When an interstitial iridium atom in α-gallium(III) nitride (charge +2, spin 1/2, about Cs symmetry, nucleus: Ga with 4 N at 1.90 to 1.92 Å, 3.49 Å from the atom with the most spin) is calculated with r2SCAN on HSE06 geometries (remark: this charge is never the stable one), the nuclear quadrupole coupling constant (NQCC) of gallium-69 is 25.0 MHz and the ∫(ρ↑ − ρ↓) dV over the atom's Voronoi cell is 0.012 electrons.